DFT results

crystal, symmetry, case, method, remark, result
Sr2Pt4Ga3As, C222, "neutral Pt interstitial, 30-atom cell, from the pure elements", HSE, doubtful: it includes the strain energy of another functional's geometry, defect formation energy 0.91 eV
TaIr5Al4, P4/mmm, "neutral Al-on-Ir antisite (8-fold site), 40-atom cell", GGA-PBEsol, -, N(E) within ~0.4 eV of E_F 0.248 states/eV per atom